Calculated properties

Calculations on LiHg2TlSe3S [Cm, monoclinic] with PBEsol yield a polycrystalline transverse sound velocity of 1.371 km/s and a Debye temperature (elastic) of 153.3 K.

Calculations on intermetallic Mg3Hf5ZrIn3 [P-1, triclinic] with PET-OMAD-S (machine-learned potential) yield a polycrystalline transverse sound velocity of 1.980 km/s and a Debye temperature (elastic) of 239.8 K.

Calculations on Sc2AuZn [P4/mmm] with PBEsol yield a polycrystalline transverse sound velocity of 2.534 km/s and a Debye temperature (elastic) of 318.4 K.

With PBEsol, we obtain for rubidium lead cadmium sulfide (Rb2PbCd2S4) [C2/m, monoclinic] a polycrystalline transverse sound velocity of 1.744 km/s and a Debye temperature (elastic) of 191.4 K.

With PET-MAD-S 1.6 (machine-learned potential), we obtain for Cs2AcLaSeS3 [Pm] a polycrystalline transverse sound velocity of 2.232 km/s and a Debye temperature (elastic) of 226.7 K.

Calculations on Sr2CdAsSb [Cmc21] with PBEsol yield a polycrystalline transverse sound velocity of 2.109 km/s and a Debye temperature (elastic) of 223.7 K.

With PBEsol, we obtain for barium silver oxide (BaAgO4) [P-1, triclinic] (remark: doubtful: it relaxed to a cell whose proportions differ from the given one's by over 8%) a polycrystalline transverse sound velocity of 1.732 km/s and a Debye temperature (elastic) of 231.7 K.

With PBEsol, we obtain for mercury magnesium zinc selenide (Hg3Mg3ZnSe7) [R3, rhombohedral] a polycrystalline transverse sound velocity of 1.662 km/s and a Debye temperature (elastic) of 186.6 K.

Calculations on intermetallic Hf2NiAl [Pmm2, orthorhombic] with PBEsol yield a polycrystalline transverse sound velocity of 1.701 km/s and a Debye temperature (elastic) of 222.2 K.

With MACE-MPA-0 (machine-learned potential), we obtain for cadmium mercury zinc selenide (CdHg3Zn2Se6) [P1, triclinic] a polycrystalline transverse sound velocity of 1.543 km/s and a Debye temperature (elastic) of 169.5 K.

With r2SCAN, we obtain for aluminium vanadate [Cmcm, orthorhombic] a polycrystalline transverse sound velocity of 4.541 km/s and a Debye temperature (elastic) of 679.2 K.

Calculations on intermetallic TiRhPdAg [Pmmm, orthorhombic] with HSE06 yield a polycrystalline transverse sound velocity of 2.939 km/s and a Debye temperature (elastic) of 396.8 K.

With MACE-MPA-0 (machine-learned potential), we obtain for Ti8PbGe3 [Imm2] a polycrystalline transverse sound velocity of 3.072 km/s and a Debye temperature (elastic) of 401.1 K.

With MACE-MPA-0 (machine-learned potential), we obtain for intermetallic La2CoRh2Ni [C2/m, monoclinic] a polycrystalline transverse sound velocity of 1.783 km/s and a Debye temperature (elastic) of 228.8 K.

Calculations on magnesium zinc indium selenide (MgZn2In2Se6) [P1, triclinic] with PBEsol yield a polycrystalline transverse sound velocity of 1.905 km/s, a Debye temperature (elastic) of 214.3 K and a hole eff. mass (directional harmonic avg.) of 0.305 m_e.

Calculations on Rb4Pd2Se3S [Cm, monoclinic] with MACE-MPA-0 (machine-learned potential) yield a polycrystalline transverse sound velocity of 1.577 km/s and a Debye temperature (elastic) of 169.5 K.

With PBEsol, we obtain for barium gadolinium oxide (BaGd2O3) [P-3m1, trigonal] (remark: not the ground state) a polycrystalline transverse sound velocity of 2.890 km/s and a Debye temperature (elastic) of 379.7 K.

Calculations on Zr4Ti4SiGe3 [I4mm, tetragonal] with PET-OMAD-S (machine-learned potential) yield a polycrystalline transverse sound velocity of 2.900 km/s and a Debye temperature (elastic) of 371.4 K.

Calculations on Na2PbOTe [P4/mmm] with vdW-DF2 yield a polycrystalline transverse sound velocity of 2.031 km/s and a Debye temperature (elastic) of 232.7 K.

Calculations on scandium iron selenide (Sc5FeSe6) [P-31m, trigonal] with PBEsol (remark: not the ground state) yield a polycrystalline transverse sound velocity of 2.892 km/s and a Debye temperature (elastic) of 358.0 K.

Calculations on hafnium tantalum palladium silicide (HfTa3Pd2Si4) [Cm, monoclinic] with MACE-MPA-0 (machine-learned potential) yield a polycrystalline transverse sound velocity of 3.141 km/s and a Debye temperature (elastic) of 421.0 K.

Calculations on Cd2ZnSeSTe [C2, monoclinic] with MACE-MPA-0 (machine-learned potential) yield a polycrystalline transverse sound velocity of 1.779 km/s and a Debye temperature (elastic) of 194.4 K.

Calculations on strontium calcium tin oxide (SrCaSn3O8) [Cm, monoclinic] with PBEsol yield a polycrystalline transverse sound velocity of 2.901 km/s and a Debye temperature (elastic) of 398.0 K.

With PBEsol, we obtain for magnesium lutetium oxide (MgLu3O) [Pm-3m, cubic] a polycrystalline transverse sound velocity of 2.441 km/s and a Debye temperature (elastic) of 295.8 K.

Calculations on GeSi5C6 [C222] with PBEsol yield a polycrystalline transverse sound velocity of 6.958 km/s and a Debye temperature (elastic) of 1038 K.

With HSE06, we obtain for Sr3Ca5N4F4 [Cm, monoclinic] a polycrystalline transverse sound velocity of 3.170 km/s and a Debye temperature (elastic) of 407.5 K.

Calculations on ordered InP0.75Sb0.25 [Pmm2, orthorhombic] with HSE06 yield a polycrystalline transverse sound velocity of 2.514 km/s and a Debye temperature (elastic) of 275.3 K.

Calculations on ordered V3Sn0.5Ge0.5 [Pm-3, cubic] with PET-OMat-S (machine-learned potential) yield a polycrystalline transverse sound velocity of 2.284 km/s and a Debye temperature (elastic) of 315.6 K.

With PBEsol, we obtain for GaAlPN [Pmm2, orthorhombic] a polycrystalline transverse sound velocity of 4.063 km/s and a Debye temperature (elastic) of 545.3 K.

With PBEsol, we obtain for AgCd2GaSe2S2 [Fmm2] a polycrystalline transverse sound velocity of 1.841 km/s and a Debye temperature (elastic) of 212.8 K.

With SG4, we obtain for Cd2Si2PSb2As [C2, monoclinic] a polycrystalline transverse sound velocity of 2.266 km/s and a Debye temperature (elastic) of 255.9 K.

Calculations on Cd2Mg2SeTe3 [Pmm2, orthorhombic] with PBEsol yield a polycrystalline transverse sound velocity of 1.663 km/s and a Debye temperature (elastic) of 175.5 K.